Simulation summary

At the r²SCAN level, Hf6Fe16Si7 [Fm-3m] shows a total magnetic moment per atom of 0.00 μB/atom. According to HSEsol, Ag8InAl7Te16 [I-4] has a total magnetic moment per atom of 0.00 μB/atom.